Computed values

formula & case & method & remark & quadrupole coupling C_Q of ⁶⁷Zn [MHz] \\
\hline
am-InGaZnO$_{4}$ & Zn atom (bonded to 4 O; 3.82 Å from the defect) at an O vacancy (charge 0; the missing O was bonded to 1 In and 2 Zn; nearest metals Zn at 1.9 Å, In at 1.9 Å, Zn at 2.3 Å, Ga at 2.8 Å and Ga at 3.0 Å) & HSE06 on r²SCAN geometries & such values missed their lab check; a learned potential made the glass & 22.1 \\